DFT results

AgNi2IO6 (space group R3) / r2SCAN+U / formation energy: -0.70 eV/atom
LaMg2PtGa (space group I4mm) / r²SCAN / formation energy: -0.72 eV/atom
KRuRhAs2 (space group I-4m2) / r²SCAN / formation energy: -0.65 eV/atom
Y3HfZn4 (space group P4/mmm) / r²SCAN / formation energy: -0.32 eV/atom